r²SCAN gives Cu2O4Sr3 [Pmmn] (spin polarization neglected) a density of 5.55 g/cm³, a cohesive energy of 4.86 eV/atom and a states at Fermi level of 0.139 per eV per atom.